DFT results

With optB88-vdW//r2SCAN+rVV10, we obtain for the reaction phenol → OPh* + H* (by O-H scission, opening one of the surface's Si-O bonds) on amorphous SiO2 with 4.1 OH/nm² (1.45 nm² surface unit cell) (remark: r2SCAN+rVV10 missed its lab check on barriers; a lower path may exist; one patch of a glass that a learned potential made; the slab has a lower form) a transition-state energy relative to the separated reactants of 0.40 eV.